Q: What does scalar-relativistic r²SCAN give for a single gas-phase pair of neutral S and Hf atoms (lowest electronic state found, interaction energy divided by the bare nuclear Coulomb repulsion) (remark: not checked against measurements; lacks spin-orbit coupling, which matters here)?
A: The screening function φ(1.5 Å) is 0.000865, the screening function φ(1.6 Å) is 0.000336, the screening function φ(1.8 Å) is -0.000352 and the screening function φ(2 Å) is -0.000697.

Task: estimate the PBEsol result for B substituting for Si at the coincidence interface of B20 CoSi(001) with Ti-terminated TiN(111) (one solute atom per 1.15 nm², with TiN strained 1.5% and -2.4% to fit a 6:15 surface-cell match at 0° rotation) (remark: the same calculation in r2SCAN missed its lab check; an idealized interface, with no sites tried inside the TiN; the interface was relaxed in a higher electronic state; the conductor would break within itself first).
Answer: Rice-Wang change in work of separation per solute atom, solute on the TiN fracture surface (negative if embrittling) 3.07 eV

Q: What does r²SCAN with semicore states give for an O atom (bonded to 2 In and 1 Ga at 1.85 to 2.12 Å) in non-crystalline In–Ga–Zn oxide with [In]:[Ga]:[Zn] = 4:1:1 (pristine structure from quench run 1) (remark: such values missed their lab check; a learned potential made the glass)?
A: The ¹⁷O quadrupolar coupling constant C_Q is 3.84 MHz.

Task: estimate the harmonic transition-state theory on optB88-vdW//rev-vdW-DF2 result for the reaction CH3CH2CHCH2* → CH3CHCHCH2* + H* on Ru(10-11) (remark: the same calculation in rev-vdW-DF2 missed its lab check on barriers).
Answer: log10(k1/s⁻¹), forward step, T = 200 °C 11.9, log10(k1/s⁻¹), forward step, T = 300 °C 12.1, log10(k1/s⁻¹), forward step, T = 400 °C 12.3, log10 kb (s⁻¹ per site, unit coverages) at 300 °C 7.0 and reactive sticking coefficient at 300 °C (log10) 0.0

Task: estimate the B2GP-PLYP-D3(BJ)//ωB97X-D3(BJ) result for the appearance of Ag⁺ from gas-phase AgCl under electron impact (co-products: Cl + 2 e⁻) (remark: not checked against measurements).
Answer: thermodynamic threshold energy at 0 K 10.64 eV

Task: estimate the scalar-relativistic r²SCAN result for a single gas-phase pair of neutral Lu and W atoms (lowest unrestricted SCF solution located) (remark: spin-contaminated, so the true ground state's may differ).
Answer: 2M_S at R = 2.2 Å 3

Q: What does PBEsol give for boron- and gadolinium-codoped wurtzite AlN, with 16.7% and 16.7% of cation sites occupied, respectively (zero stress, single Al32B8Gd8N48 SQS, monodomain state) (remark: the same calculation in r2SCAN+rVV10 missed its lab check)?
A: The piezoelectric charge constant d33 is 10.6 pm/V, the piezoelectric charge constant d31 is -4.9 pm/V, the piezoelectric charge constant d15 is -4.6 pm/V and the piezoelectric strain coefficient d33,f of a laterally clamped film, along c is 6.69 pm/V.

Q: What does r²SCAN+rVV10 give for the reaction Se-Se + HF → Se-F + H-Se of one molecule with one Se-Se bond in non-crystalline GeSe2 (at one 2.41 Å bond picked for a low transition state and for a low product, with the attacked Se bonded to 1 Ge and 1 Se, and the leaving Se to 1 Ge and 1 Se at an angle of 86° to the bond) (remark: this method missed its lab check on reaction energies; a learned potential made the glass)?
A: The energy of reaction from the separated gas molecule and glass, negative when energetically favored is 0.74 eV.

Q: What does LDA give for antipolar orthorhombic (Pbca) ZrO2 with Y on 6.25% of the cation sites and compensating vacancies on 1.56% of the O sites (clamped to the polar phase's (111) plane at 0% biaxial strain, in its own lowest orientation, one quasi-random Zr30Y2O63 cell) (remark: not checked against measurements)?
A: The pseudocubic lattice parameter, shortest axis is 5.009 Å, the intermediate pseudocubic lattice constant is 5.062 Å and the longest pseudocubic axis is 5.216 Å.

Task: estimate the DD-PBE0 on HSE06 geometries result for O-site N next to O-site N in monoclinic HfO2 (charge +1, spin 1/2, on the O site with 3 Hf at a mean 2.08 Å and the O site with 3 Hf at a mean 2.08 Å, about C1 symmetry, nucleus: Hf with 5 O at 2.09 to 2.17 Å and 2 N at 2.10 to 2.19 Å, 2.1 Å from the atom with the most spin) (remark: the isotropic part lacks core polarization).
Answer: isotropic hyperfine coupling constant of ¹⁷⁷Hf -10.1 MHz and dipolar ¹⁷⁷Hf hyperfine coupling constant T (A∥ = a_iso + 2T) 1.59 MHz

Q: What does r²SCAN+rVV10 give for a full inhibitor layer of (dimethylamino)trimethylsilane (bound by SiMe3(NMe2) + H* → SiC3H9* + C2H7N) on hydroxylated rutile SnO2(110), with 4.7 terminal OH and 4.7 bridging OH per nm² (A = 1.29 nm², θ = 2.3 molecules nm⁻²) (remark: this layer may not form)?
A: The average Si-O bond length to the surface is 1.66 Å, the mean net Bader charge of the largest adsorbed fragment per molecule is 0.85 e and the inhibitor-induced change in the dipole moment of the cell, relative to the uninhibited surface, positive if its positive end points away from the surface is 0.13 e Å.

Q: What does r²SCAN molecular dynamics give for the recoil ejection of H from the surface of rearranged form of α-cristobalite SiO2(101) with NH2 (PKA: outermost H with 1 H–N bond to the surface, E_PKA = 5.469 eV, direction: outward normal, cell: 1.63 nm², temperature: 0 K, one trajectory)?
A: The displacement of H along the outward surface normal after 1.81 fs is 0.53 Å, the displacement of H along the outward surface normal after 4.56 fs is 1.03 Å, the displacement of H along the outward surface normal after 10.46 fs is 1.57 Å, the displacement of H along the outward surface normal after 17.38 fs is 2.03 Å and the displacement of H along the outward surface normal after 26.19 fs is 2.56 Å.

Q: What does r²SCAN-D4//ωB97X-D3(BJ) give for gaseous HfCpCl2⁻ (singlet, anion of: dichloro(cyclopentadienyl)hafnium) (remark: a ground state's spin is unsure)?
A: The E(triplet) − E(singlet) is -0.02 eV.

Task: estimate the ωB97M-V/SMD//B3LYP-D4 with 12 explicit outer waters and a learned potential's vibrations result for the aqueous conversion of [VO2(C2O4)(H2O)]⁻ (trigonal bipyramidal, singlet, ligand bound by 2 carboxyl O) to [VO(C2O4)(OH)2(H2O)]⁻ (octahedral, singlet, ligand bound by 2 carboxyl O) (balanced by liquid water; ligand, in any protonation state: oxalate) (remark: not checked against measurements; unsure by about 10 kJ/mol).
Answer: ΔG° at 25 °C 19.0 kJ mol⁻¹

Q: What does r²SCAN + T-matrix and Boltzmann transport give for Fe at an interstitial site in corundum-type Ga2O3 (orientation-averaged, defect charge +2, spin moment 4 μB, neglecting scattering by free electrons and holes) (remark: this method missed its lab check on dopants that give free carriers; the defect's scattering is probably a little low; leaves out scattering by the defect's spin or reorientation)?
A: The defect concentration nd that lowers κL by 10% at room temperature is 2.9e+19 cm^-3 and the defect concentration nd that lowers κL by 50% at room temperature is 5.3e+20 cm^-3.

Q: What does optB88-vdW//rev-vdW-DF2 give for NH2NH adsorbed on Mo(110) with an Br precoverage of 3.6 nm⁻² (slab area 1.12 × 10⁻¹⁴ cm² per cell) (remark: the same calculation in rev-vdW-DF2 missed its lab check on clean surfaces)?
A: The formation energy relative to NH3(g) and H2(g) is -0.22 eV and the adsorption energy penalty vs. the clean surface (positive = weaker binding) is 0.18 eV.

Q: What does scalar-relativistic r²SCAN give for an isolated pair of neutral Mn and Rh atoms (lowest electronic state found, spin-unrestricted) (remark: spin-contaminated, so the true ground state's may differ)?
A: The 2M_S at R = 1.8 Å is 4 and the 2M_S at R = 2 Å is 4.

Q: What does HSE06 give for Be-site Co in α-BeO (μi = μi(pure element) for every species) (remark: a hybrid suits this metal reservoir poorly; not checked against measurements)?
A: The defect formation energy E^f for a mid-gap Fermi level is 3.80 eV, the stable charge state q at midgap EF is 0.00 e, the defect formation energy at the valence band maximum (q = +1) is 1.84 eV, the defect formation energy at the valence band maximum (q = 0) is 3.80 eV, the defect formation energy at the valence band maximum (q = -1) is 10.36 eV and the defect formation energy at the valence band maximum (q = -2) is 19.05 eV.

Q: What does harmonic transition-state theory on optB88-vdW//rev-vdW-DF2 give for the dissociation of adsorbed OSiO into adsorbed SiO and adsorbed O on the Ru/Si-terminated (110) surface of CsCl-type RuSi (remark: the same calculation in rev-vdW-DF2 missed its lab check on barriers; a pose that displaces a surface atom is lower)?
A: The log10 kb (s⁻¹ per site, unit coverages) at 300 °C is 10.4.

Task: estimate the transition-state theory on rev-vdW-DF2//r²SCAN+rVV10 result for the reaction Si3H8(g) → Si2H5* + SiH3* (dissociative adsorption) at the two atoms of one dimer (bare Si and bare Si) on otherwise Cl-passivated Si(001)-(2 × 1) surface (simulation box cross-sectional area: 2.36 nm2) (remark: r2SCAN+rVV10 missed its lab check on barriers).
Answer: common logarithm of the rate coefficient in s⁻¹ for reaction from the adsorbed state at T = 800 °C 10.0 and common logarithm of the rate coefficient in s⁻¹ for reaction from the adsorbed state at T = 1000 °C 10.2

Q: What does B2GP-PLYP-D3(BJ)//ωB97X-D3(BJ) give for the gas-phase dissociative ionization e⁻ + Ta(NEtMe)2 → Ta(NEtMe) + NEtMe⁺ (rearranged) + 2 e⁻ (remark: not checked against measurements; spin-contaminated)?
A: The thermodynamic threshold energy at 0 K is 9.30 eV.

Task: estimate the HSE06 ΔSCF on r²SCAN geometries result for O-site F next to O-site S in ZnO (charge +1, atom: F with 4 Zn at 2.16 to 2.17 Å, part of the defect) (remark: such values missed their lab check, which had only other elements).
Answer: F 1s core-level shift with respect to F_O in the +1 charge state -0.04 eV

Task: estimate the HSE06 on r²SCAN geometries result for a Zn atom (neighbours O at 1.85, 1.90 and 1.99 Å; nearest metal Zn at 2.95 Å; 2.43 Å from the defect) at an O vacancy (charge +1; the missing O was bonded to 1 In, 1 Ga and 1 Zn; nearest metals In at 2.1 Å, Ga at 2.2 Å, Zn at 2.4 Å, Zn at 3.2 Å and Ga at 3.2 Å) in non-crystalline In–Ga–Zn oxide with [In]:[Ga]:[Zn] = 1:3:6 (remark: a learned potential made the glass; it may ionize in a larger cell; this form is never the stable one in HSE06).
Answer: s-orbital spin population in the atom's PAW sphere 0.003 electrons, p-electron spin moment of the atom within its PAW sphere 0.006 electrons and d contribution to the atomic spin moment inside the PAW sphere 0.006 electrons

Q: What does ωB97M-V//ωB97X-D3(BJ) give for the gas-phase dissociative electron attachment e⁻ + Cu(OH)(dmap) → Cu(dmap) + OH⁻ (dmap: 1-dimethylamino-2-propoxo) (remark: not checked against measurements)?
A: The thermodynamic threshold energy at 0 K is 1.58 eV.